First-principles data

According to r2SCAN+rVV10//rev-vdW-DF2, the reaction N2H4* → NH2NH* + H* on Ru(0001) precovered with 1.3 (Cp) per nm² (1.59 nm² cell) (remark: the same calculation in rev-vdW-DF2 missed its lab check on clean surfaces' barriers; any barrier to entering the layer is left out) has an energy of the transition state relative to the gas-phase reactant of -0.65 eV.
According to optB88-vdW//rev-vdW-DF2, the bond-breaking step NH₃* → NH₂* + hydrogen adatom on molybdenum (110) with a preadsorbed CO density of 12.5 nm⁻² (1.12 nm² cell) (remark: the same calculation in rev-vdW-DF2 missed its lab check on clean surfaces' barriers; any barrier to entering the layer is left out) has an energy of the transition state relative to the gas-phase reactant of 0.38 eV.